First-principles data

Within PBE, MoCoSi (F-43m) (remark: doubtful) is found to have a D(E) averaged from about 0.4 eV below to about 0.4 eV above E_F of 1.030 states/eV per atom and a spin polarization ratio near the Fermi energy of 36.45 %.
C substituting for B in RuB2 (Pmmn) (1 in 16) was studied in r²SCAN, where its D(E) averaged from about 0.4 eV below to about 0.4 eV above E_F equals 0.269 states/eV per atom.
Within r²SCAN, Sn4Ge3C (P-43m) is found to have a D(E) averaged from about 0.4 eV below to about 0.4 eV above E_F of 0.131 states/eV per atom.
Within PBE+D3, a neutral tellurium vacancy defect (Vac_Te) in NaCl-type GaTe (32 atoms per supercell) is found to have a D(E) averaged from about 0.4 eV below to about 0.4 eV above E_F of 0.385 states/eV per atom.
A neutral nitrogen vacancy defect (Vac_N) in TiZrN2 (P3m1) (36 atoms per supercell) was studied in PBEsol, where its D(E) averaged from about 0.4 eV below to about 0.4 eV above E_F equals 0.339 states/eV per atom.
Within PBEsol, CoGe (Pm-3m) (remark: doubtful) is found to have a D(E) averaged from about 0.4 eV below to about 0.4 eV above E_F of 0.667 states/eV per atom and a spin polarization ratio near the Fermi energy of -30.73 %.
Within PBEsol, a neutral silicon vacancy defect (Vac_Si) (site 3 of 7) in SnSi7 (P3m1) (32 atoms per supercell) is found to have a D(E) averaged from about 0.4 eV below to about 0.4 eV above E_F of 0.191 states/eV per atom.
Within r²SCAN, Ti2HfN3 (Immm) is found to have a D(E) averaged from about 0.4 eV below to about 0.4 eV above E_F of 0.390 states/eV per atom.
Within rev-vdW-DF2, a neutral selenium vacancy defect (Vac_Se) (site 5 of 5) in W2Nb2Se5Te3 (P3m1) (36 atoms per supercell) is found to have a D(E) averaged from about 0.4 eV below to about 0.4 eV above E_F of 0.428 states/eV per atom.
Nb4TaHfN6 (Pm) was studied in PBE, where its D(E) averaged from about 0.4 eV below to about 0.4 eV above E_F equals 0.288 states/eV per atom.
A neutral palladium vacancy defect (Vac_Pd) (next to 5 Al and 7 Pd) in Al3Pd5 (Pbam) (32 atoms per supercell) was studied in LAK, where its D(E) averaged from about 0.4 eV below to about 0.4 eV above E_F equals 0.309 states/eV per atom.
TiWMoHfO8 (Pmmm) was studied in MS2, where its D(E) averaged from about 0.4 eV below to about 0.4 eV above E_F equals 0.350 states/eV per atom, its spin polarization ratio near the Fermi energy equals 49.98 % and its largest local spin magnetic moment μ_spin equals 1.870 Bohr magnetons.
Neutral antisite hafnium on the niobium sublattice (Hf_Nb) in Nb2ZrHfO8 (P422) (24 atoms per supercell) was studied in PBE (remark: doubtful), where its D(E) averaged from about 0.4 eV below to about 0.4 eV above E_F equals 0.422 states/eV per atom.
Tellurium-site antimony (Sb_Te) in NiCoTe2 (P-3m1) (dopant: Sb, 8.33%) was studied in PBE, where its D(E) averaged from about 0.4 eV below to about 0.4 eV above E_F equals 0.801 states/eV per atom.
Oxygen-site fluorine (F_O) (site 1 of 4) in Ru2TiWO8 (Cmm2) (dopant: F, 3.12%) was studied in LDA (remark: doubtful: the average over energy may be far from the value at the Fermi level itself, and can even change the other way), where its D(E) averaged from about 0.4 eV below to about 0.4 eV above E_F equals 0.368 states/eV per atom.
A neutral niobium vacancy defect (Vac_Nb) in NbTaC2 (P4/mmm) (32 atoms per supercell) was studied in PBEsol, where its D(E) averaged from about 0.4 eV below to about 0.4 eV above E_F equals 0.326 states/eV per atom.